{"compound": "amorphous In₂O₃", "system": "In atom (bonded to 5 O at 2.05 to 2.30 Å), undefected host, quenched structure no. 3", "method": "HSE06 on r²SCAN geometries", "remark": "such values missed their lab check, which had only other elements; a learned potential made the glass", "quadrupole coupling C_Q of ¹¹⁵In [MHz]": -268}